Computed values

When SnS2 [R-3m] is calculated with r2SCAN+rVV10, the electron effective mass is 0.54 mₑ.
When TiO(SO4) [Pnma] is calculated with r²SCAN, the E_form is -2.2 eV per atom. In the lab, TiO(SO4) (phase not stated) shows a formation enthalpy of -1637 kJ/mol (298 K).